Computed values

We ran SevenNet-0 (machine-learned potential) on Br incorporated on the Te sublattice (site 2 of 2) in Pt$_{3}$SSe$_{3}$Te$_{2}$ (No. 8) (sublattice concentration 1/12) (remark: doubtful: it includes the strain energy of another functional's geometry) and found that its substitution energy is 0.1 eV. When a (10$\bar{1}$0) slab of CoAuCuSn$_{3}$ (No. 164) (t$_{film}$ = 10.6 Å) is calculated with OFR2 (remark: doubtful: it includes the strain energy of another functional's geometry), the surface energy is 1.0 J/m². When a (100) slab of Hf$_{3}$NbCN$_{2}$ (No. 44) (t$_{film}$ = 11.1 Å) is calculated with DFT (PBEsol), the density of states within about 0.2 eV of the Fermi level is 0.492 states/eV per atom. We ran AM05 on a neutral Co interstitial in NbCoGe (F-43m) (48-atom cell) (remark: doubtful: the moment doesn't fit the electron count, so bands are partly filled on this k-mesh) and found that its net spin moment of the cell is 1.531 μB and its largest spin moment on one atom is 1.140 μB. When Ti$_{2}$BN (No. 63) is calculated with HISS, the density of states within about 0.2 eV of the Fermi level is 0.223 states/eV per atom. When NaCd15O16 (Im-3m) is calculated with DFT-LDA, the density of states within about 0.4 eV of the Fermi level is 0.439 states/eV per atom. We ran r2SCAN meta-GGA on a neutral Ga vacancy (site 2 of 3) in In2Ga5As2Sb5 (Imm2) (28-atom cell, from the pure elements) (remark: doubtful) and found that its formation energy is 2.9 eV. We ran DFT (PBEsol) on CoPtNiSi3 (R3m) and found that its volume is 13 Å³ per atom. When HfTi$_{4}$W (No. 65) is calculated with r²SCAN+SOC, the formation energy is 0.1 eV per atom. When a (110) slab of Ir$_{5}$InGa$_{4}$ (No. 123) (t$_{film}$ = 4.2 Å) is calculated with DFT (PBEsol), the work function is 4.8 eV. We ran DFT (PBEsol) on RuNi (P3m1) and found that its lattice constant a is 2.624 Å, its lattice constant c is 16.18 Å, its density is 11.00 g/cm³, its mean distance to the nearest neighbour is 2.510 Å and its shortest distance between two atoms is 2.458 Å. When Np$_{2}$Ni$_{2}$In (No. 127) is calculated with LDA+SOC (remark: not the ground state), the net magnetic moment is 1.1 μB per atom. We ran r2SCAN meta-GGA on CdHg$_{2}$S$_{3}$ (No. 9) and found that its formation energy is -0.4 eV per atom. We ran rev-vdW-DF2 on Zn substituting for Bi (site 2 of 2) in GeBi4Se7 (P-3m1) (1 in 12) and found that its computed widest gap near the Fermi level is 0.384 eV and its computed gap between filled and empty levels is 0.000 eV. When Au incorporated on the Al sublattice (next to 8 Al and 4 Ti) in r-TiAl$_{2}$ (sublattice concentration 1/16) is calculated with rev-vdW-DF2, the density of states within about 0.4 eV of the Fermi level is 0.465 states/eV per atom. When a (11$\bar{2}$0) slab of ZrAgAl (No. 187) (t$_{film}$ = 4.5 Å) is calculated with r2SCAN meta-GGA, the surface energy is 1.6 J/m². When neutral antisite Sc on the Au sublattice (8-fold site) in Sc$_{4}$Au$_{3}$In (No. 166) (supercell size: 32 atoms) is calculated with HSE03, the density of states within about 0.4 eV of the Fermi level is 0.645 states/eV per atom. We ran HSE06 hybrid DFT on Nb incorporated on the Ta sublattice (site 1 of 2) in TiTa$_{2}$WN$_{4}$ (No. 156) (sublattice concentration 1/8) and found that its substitution energy is -0.1 eV. When a neutral Si vacancy (site 5 of 6) in SnSi6 (C2/m) (42-atom cell) is calculated with r2SCAN meta-GGA, the mean outward shift of the defect site's first shell of neighbours is -0.547 Å and the largest shift of a host atom is 1.854 Å. When the neutral Sr vacancy (14-fold site) in Sr$_{5}$InGa$_{5}$ (No. 187) (vs. pure elements, 33 atoms/cell) is calculated with PET-OMat-S (machine-learned potential), the formation energy is 0.9 eV. When a neutral Nb-on-Al antisite in YNb2Al4 (I4/mmm) (28-atom cell) is calculated with HSE06 hybrid DFT (remark: doubtful: the average over energy may be far from the value at the Fermi level itself, and can even change the other way), the density of states within about 0.4 eV of the Fermi level is 0.476 states/eV per atom. When Mg$_{2}$Ir$_{3}$Zn$_{3}$ (No. 38) is calculated with DFT (PBEsol), the computed band gap is 0.0 eV. When neutral antisite Ga on the Si sublattice in Fe$_{3}$GaSi$_{2}$ (No. 191) (supercell size: 36 atoms) is calculated with DFT (PBEsol), the density of states within about 0.4 eV of the Fermi level is 0.597 states/eV per atom, the spin polarisation near the Fermi level is -51.77 %, the net spin moment of the cell is 24.83 μB and the largest spin moment on one atom is 1.486 μB. When W substituting for Hf in Hf2AlGe4 (P-4m2) (1 in 8) is calculated with optB88-vdW (remark: doubtful: it includes the strain energy of another functional's geometry), the substitution energy is 2.3 eV.